Simulation summary

crystal  functional  nearest-neighbour Mo_ads–Si_surf distance [Å]  nearest-neighbour distance from adsorbate Mo to surface Mo [Å]  nearest-neighbour I_ads–Si_surf distance [Å]  d$_{max}$(Mo-I) within the adsorbate [Å]
MoI$_{2}$(ads) on hex. MoSi$_{2}$(10$\bar{1}$1) (Si-term.)  rev-vdW-DF2  2.45  2.58  2.58  3.05